First-principles data

bare copper(111), reaction Hf(NEtMe)4 → Hf(NEtMe)3* + NEtMe* (Hf(NEtMe)4 = tetrakis(ethylmethylamido)hafnium), 1.48 nm² of surface per supercell / r²SCAN+rVV10 / QTAIM charge of the reacting Cu atom at the transition state 0.18 e / QTAIM charge of the reacting Hf atom at the transition state 2.27 e / QTAIM charge of the reacting N atom at the transition state -1.13 e